DFT results

compound & space group & case & method & remark & formation enthalpy change of the defect in charge state 0 with uniaxial loading along [110] to +1% strain, preferred orientation [meV] \\
\hline
cubic C & Fd-3m & substitutional Cd atom, energetically preferred configuration in each charge state & hybrid DFT (HSE06) & it may have changed its form & -477 \\